Calculated properties

TASK on r²SCAN geometries gives substitutionally Ti-doped Zn$_2$SnO$_4$ (P$_{4122}$) (12.5% of Zn sites, 3.1×10²¹ cm⁻³) (periodic supercell, dopant charge state q = 0, site next to 6 O, undoped r2SCAN cell parameters, SOC not included) (remark: not checked against measurements; dopant states pin the Fermi level, so the carrier count is an estimate; the valence band edge is ill-defined) a mean energy of the third-lowest majority-spin Ti d level in the conduction band above the valence band edge of 4.69 eV, a bottom of the third-lowest majority-spin Ti d level in the conduction band (above the valence band edge) of 4.33 eV, a top of the third-lowest majority-spin Ti d level in the conduction band (above the valence band edge) of 5.04 eV, an occupation of the third-lowest majority-spin Ti d level in the CB of 3 % and a share on Ti of the third-lowest majority-spin Ti d level in the conduction band of 76 %.